First-principles data

Crystal & Symmetry & System & Method & Remark & Result \\
\hline
gas-phase ion-pair formation e⁻ + CoCp(CO)(NH3) → Co(CO)(NH3)⁺ + Cp⁻ + e⁻ & - & - & PBE0-D3(BJ)//ωB97X-D3(BJ) & not checked against measurements; a ground state's spin is unsure & thermodynamic threshold (T = 0 K) 6.91 eV \\
gas-phase dissociation TaCl5(NHMe2) → TaCl4(NHMe2) + Cl & - & - & B2GP-PLYP-D3(BJ)//ωB97X-D3(BJ) & not checked against measurements & ΔE_diss(0 K) 3.79 eV \\
F on O's site in amorphous In-Ga-Zn oxide (In:Ga:Zn = 4:1:1) & - & at an O site originally bonded to Ga at 1.98 Å, In at 2.11 Å, In at 2.23 Å, In at 2.43 Å, Fermi level at the conduction band minimum, against ½F2 and ½O2 & DD-PBE0 & a learned potential made the glass; not checked against measurements; one site in one model & formation energy of the defect in the +1 charge state -0.97 eV \\
β-silicon nitride & P6_3/m & interstitial tantalum (Ta_i), dopant-favourable growth limit, μ_Ta − μ_Ta(elemental) = -0.8 eV & r²SCAN with HSE06 band edges & a lower state may be missing; the defect may not keep this charge in a larger cell; not checked against measurements & defect formation energy of the -2 charge state for E_F at the valence band edge 19.31 eV \\
single Co atom adsorbed on Ru(0001) & - & - & transition-state theory on PBEsol with r²SCAN+rVV10's prefactor & the same calculation in r2SCAN+rVV10 missed its lab check on barriers & hopping rate per path in the easiest direction at 25 °C 1.1e+07 s⁻¹; hopping rate per path in the easiest direction at 100 °C 1.4e+08 s⁻¹; hopping rate per path in the easiest direction at 250 °C 2.3e+09 s⁻¹; hopping rate per path in the easiest direction at 400 °C 1.1e+10 s⁻¹ \\
amorphous 1:3:6 indium-gallium-zinc oxide & - & O atom (bonded to 1 In, 1 Ga and 2 Zn; 3.05 Å from the defect) at an O vacancy (charge 0; the missing O was bonded to 1 In, 1 Ga and 1 Zn; nearest metals Ga at 1.7 Å, In at 1.8 Å, Zn at 2.5 Å, Zn at 3.3 Å and Zn at 3.5 Å) & r2SCAN & such values missed their lab check; a learned potential made the glass & C_Q(¹⁷O) 4.81 MHz; EFG tensor asymmetry 0.71 \\
gaseous Si(CF3)F & - & name: fluoro(trifluoromethyl)silicon & ωB97M-V//ωB97X-D3(BJ) & - & Si 3p contribution to the hole orbital after ionisation without geometry relaxation 34 %; Si 3s contribution to the hole orbital after ionisation without geometry relaxation 24 %; F 2p contribution to the hole orbital after ionisation without geometry relaxation 22 %; C 2p contribution to the hole orbital after ionisation without geometry relaxation 9 %; C 2s contribution to the hole orbital after ionisation without geometry relaxation 6 %; portion of the vertically ionised orbital falling outside the shells occupied in the free atoms 6 % \\
amorphous Ta2O5 film surface with an areal OH density of 4.7/nm² & - & reaction O-H* + HfCp2Cl2 → O-Hf(C5H5)Cl2* + CpH (HfCp2Cl2 = dichlorobis(cyclopentadienyl)hafnium), 1.27 nm² of surface per supercell & HSE06-D3(BJ)//r²SCAN+rVV10 & not checked against measurements; one patch of a glass that a learned potential made; the slab has a lower form & adsorbed-product state energy with respect to the isolated reactants -1.63 eV; reaction energy to the fully separated products, referenced to the separated reactants -0.93 eV; energy of desorption of the volatile product 0.69 eV \\